When C on Si's site next to Zn on Si's site in diamond cubic Si (Fd-3m) (in its lowest form at each charge) is calculated with DD-r2SCAN, the ΔV_rel (q = -1, EF = EV) is -22.1 Å^3, the relaxation volume for q = -1, EF at the CBM is -19.4 Å^3, the minimum dE_f/dε over defect orientations for biaxial tensile strain in the (001) plane, q = -1, EF at the VBM is 134 meV/%, the max. slope of formation energy vs. (001) biaxial tensile strain across orientational variants of the defect, q = -1, EF = VBM is 193 meV/%, the lowest slope of formation energy vs. tensile strain among defect orientations, uniaxial stress along [110], charge -1, Fermi level at the valence band maximum is 54 meV/% and the max. dE_f/dε over orientations (uniaxial stress ∥ [110], tensile ε > 0, q = -1, EF = E_VBM) is 126 meV/%.